{"formula": "solid Hf(C12H20N)(C7H7) (C12H20N has SMILES CC(C)(C)c1ccc(C(C)(C)C)[n-]1, C7H7 has SMILES C1=CC=C[CH-]C=C1)", "case": "molecular crystal, sp. gr. P21/c, Z(primitive) = 4, assumed isotypic with the Zr analogue", "xc": "rev-vdW-DF2", "mean Hf-N bond length [Å]": 2.347, "mean Hf-C bond length [Å]": 2.371, "shortest intermolecular C-H contact [Å]": 2.72, "shortest intermolecular H-H contact [Å]": 2.16, "shortest intermolecular C-C contact [Å]": 3.41}